Computed values

At the r²SCAN level, the (101) surface of RhIrTeO6 (P42nm) shows a specific surface energy of 1.20 J m⁻².
According to r²SCAN, the (100) K3Ga3Sn12Ge8 surface (Pm-3n) (remark: may be polar) has a specific surface energy of 0.74 J m⁻².
According to r²SCAN+rVV10, the (031) B2O3NH3 surface (P2_1) has a specific surface energy of 0.19 J m⁻².
According to r²SCAN+rVV10, the (0001) GaSeCl surface (P3m1) (remark: may be polar) has a specific surface energy of 0.21 J m⁻².
At the r²SCAN level, the (110) Al3BS6 surface (Pmn2_1) shows a specific surface energy of 0.30 J m⁻².
At the r²SCAN+rVV10 level, the (001) surface of CsAu2 (Immm) shows a specific surface energy of 0.39 J m⁻².
According to r²SCAN, the (100) surface of La6In2B (Fm-3m) has a specific surface energy of 0.79 J m⁻².
At the PBEsol level, the (11-6) Cs7Ag4 surface (C2/m) shows a specific surface energy of 0.14 J m⁻².
At the r²SCAN+rVV10 level, the (10-11) PdSnS4 surface (R-3m) shows a specific surface energy of 0.78 J m⁻².
According to r²SCAN+rVV10, the (010) Mg2InSbTe2 surface (Pmn2_1) has a specific surface energy of 0.45 J m⁻².
According to r²SCAN, the (100) surface of PdZnAs (F-43m) has a specific surface energy of 0.71 J m⁻².
At the r²SCAN level, the (001) Li2SrO surface (P4/nmm) shows a specific surface energy of 0.47 J m⁻².
At the r²SCAN level, the (100) surface of RhTiSbO6 (P42nm) shows a specific surface energy of 1.43 J m⁻².
At the r²SCAN level, the (10-14) Mg3InP3 surface (R3m) (remark: may be polar) shows a specific surface energy of 0.86 J m⁻².
At the r²SCAN level, the (0001) In3SbO6 surface (R-3) shows a specific surface energy of 0.43 J m⁻².
At the r²SCAN+rVV10 level, the (010) CuZn2Ga surface (Pmm2) shows a specific surface energy of 0.69 J m⁻².
At the r²SCAN level, the (101) HfTaO3N surface (P2_1) shows a specific surface energy of 1.71 J m⁻².
According to r²SCAN, the (001) Rh2O3 surface (Pbcn) has a specific surface energy of 1.89 J m⁻².
At the r²SCAN level, the (100) surface of TbScSe2 (C2/m) shows a specific surface energy of 0.47 J m⁻².
At the r²SCAN level, the (101) Pt2B surface (Pnnm) shows a specific surface energy of 1.66 J m⁻².
At the r²SCAN level, the (2-1-12) BaSb2O6 surface (P-31m) shows a specific surface energy of 0.95 J m⁻².
At the r²SCAN+rVV10 level, the (601) MgAl3SiP5 surface (C222) (remark: may be polar) shows a specific surface energy of 1.16 J m⁻².
According to r²SCAN+D4, the (101) surface of (BF3)(CF4)2(SeF4) (P1) has a specific surface energy of 0.06 J m⁻².
According to r²SCAN, the (110) NbMo surface (Pm-3m) has a specific surface energy of 2.76 J m⁻².
According to r²SCAN, the (001) ThSn2N surface (P4/nmm) (different surface termination) has a specific surface energy of 0.83 J m⁻².
At the r²SCAN+rVV10 level, the (10-11) WMoTe2Se2 surface (P-6m2) (remark: may be polar) shows a specific surface energy of 0.99 J m⁻².
At the r²SCAN level, the (210) ordered Sn0.25Ge0.25Si0.5 surface (Pna2_1) shows a specific surface energy of 1.05 J m⁻².
According to r²SCAN, the (110) surface of MgCd3 (Pm-3m) has a specific surface energy of 0.60 J m⁻².
At the LDA level, the (221) surface of AcSn3 (Pm-3m) shows a specific surface energy of 0.74 J m⁻².
According to r²SCAN+rVV10, the (01-12) surface of AgGaAl2 (R-3m) has a specific surface energy of 1.01 J m⁻².
According to r²SCAN, the (101) CsBiUO6 surface (Imma) has a specific surface energy of 0.46 J m⁻².
At the r²SCAN level, the (101) MgAl4Te7 surface (C2) shows a specific surface energy of 0.38 J m⁻².